Calculated properties

[r2SCAN+rVV10] Rh (001)/Sn-terminated SrSnO3 (010) (orthorhombic perovskite structure) stack: spacing = 1.65 Å